Simulation summary

r²SCAN+SOC run on Ta5NbRu2 (space group I4/mmm) finished: calculated band gap Eg = 0.00 eV
HSE06 run on Li1 O8 (space group F222, no. 22) finished: E_form = 0.12 eV atom⁻¹
GGA-PBEsol run on Ta1 Ti2 W2 (space group I4/mmm, no. 139) finished: E_form = 0.00 eV atom⁻¹
HSE12 run on Ni3Sb (space group P63/mmc) finished: N(E) within ~0.4 eV of EF = 0.397 states/eV per atom, highest phonon frequency at q = 0 for the cell used in the calculation = 260.1 cm-1
r²SCAN run on As1 B4 P3 (space group P6₃mc, no. 186) finished: effective mass of electrons = 0.29 m0
MACE-MPA-0 (machine-learned potential) run on Cs2Hg3Pb2S8 (space group P-1) finished: E_form = -0.36 eV atom⁻¹
r²SCAN run on Cd3 P3 S2 Sc3 Se1 (space group Cm, no. 8) (remark: doubtful) finished: harmonic average of the effective mass of holes over crystal directions = 1.854 m0
MACE-MPA-0+D3(BJ) (machine-learned potential) run on Cs2 Se3 Ti1 (space group Cmcm, no. 63), in the unit cell of Cs₂ZrSe₃ (remark: without LO-TO splitting) finished: highest optical phonon frequency at Γ = 339 cm-1
r²SCAN+SOC run on LaAg4In2 (space group I4/mmm) finished: calculated band gap Eg = 0.00 eV
MACE-MPA-0 (machine-learned potential) run on K2TlPBr6 (space group R-3) finished: atomic volume = 37.1 Å3/atom
vdW-DF3-opt2 run on Sn1 Te1 (space group P3m1, no. 156) finished: N(E) within ~0.4 eV of EF = 0.155 states/eV per atom
PET-OMat-S+D3(BJ) (machine-learned potential) run on S5 Se1 Sn2 Zr1 (space group P3m1, no. 156), (0001) in-plane biaxial strain of +0.8% (remark: without LO-TO splitting) finished: highest optical phonon frequency at Γ = 344 cm-1
HSE06 run on La1 O4 Ta1 (space group C2/c, no. 15) (remark: doubtful: it includes the strain energy of another functional's geometry) finished: E_form = -3.36 eV atom⁻¹
PET-MAD-S 1.6+D3(BJ) (machine-learned potential) run on Ag2 Fr2 Te4 Ti1 (space group C222, no. 21) finished: elastic Debye temperature θD = 139.7 K
GGA-PBEsol run on Al1 Ga1 In2 P4 (space group R3m, no. 160) (remark: without LO-TO splitting) finished: highest optical phonon frequency at Γ = 437 cm-1
r²SCAN run on C3 N1 Ti2 V2 (space group Cmmm, no. 65) finished: N(E) within ~0.2 eV of EF = 0.420 states/eV per atom
GGA-PBEsol run on Sr2MnTeO6 (space group Fm-3m) (remark: not the ground state) finished: GH = 60.51 GPa, modulus of elasticity (Hill average) = 158.7 GPa, elastic stiffness c11 = 201.4 GPa, elastic stiffness c12 = 109.8 GPa, elastic stiffness c44 = 72.93 GPa, highest phonon frequency at q = 0 for the cell used in the calculation = 609.8 cm-1
GGA-PBEsol run on C4 Mo1 Ti2 V1 (space group P2/m, no. 10) finished: N(E) within ~0.2 eV of EF = 0.390 states/eV per atom, GH = 218.8 GPa, modulus of elasticity (Hill average) = 530.5 GPa, ν (Hill average) = 0.212, longitudinal sound velocity vl (polycrystalline) = 9.778 km/s, S-wave velocity of the polycrystalline material = 5.908 km/s
LDA run on BaIr2Ni (space group R-3m) finished: E_form = -0.08 eV atom⁻¹
PET-OMat-S (machine-learned potential) run on V2Cu2C (space group R-3m) finished: lowest optical phonon frequency at Γ (imaginary shown as negative) = 94.53 cm-1
AM05 run on Hf2CuC (space group P63/mmc) finished: E_form = -0.45 eV atom⁻¹
rMS-RPBEl run on Si2 V3 (space group P4/mbm, no. 127) finished: N(E) within ~0.2 eV of EF = 0.814 states/eV per atom
MGGAC run on Ge1 La2 Pt1 Si2 (space group Pmm2, no. 25) finished: N(E) within ~0.4 eV of EF = 0.439 states/eV per atom
r²SCAN run on Ca1 Te1 (space group P6₃/mmc, no. 194) finished: ρ_calc = 4.245 g/cm³, mean distance to the closest neighbouring atom = 3.203 Å, cell parameter a = 4.454 Å, cell length c = 7.637 Å, average Ca-site bond length (6 nearest neighbors) = 3.203 Å; vs experimental value: Ca1 Te1 (B1, Fm-3m): density = 4.33 g/cm³